{"formula": "grain-boundary diffusion of H along the (10-13)[1-210] symmetric tilt boundary of hcp Ru", "xc": "GGA-PBEsol", "remark": "the same calculation in r2SCAN missed its lab check", "segregation energy referenced to the solute's lowest-energy site in bulk Ru (negative values favor segregation) [eV]": -0.26}